{"formula": "NbMoS4", "sg": "Cm", "case": "nanosheet, 2 layers", "xc": "DFT-PBE", "remark": "doubtful", "work function [eV]": 5.91}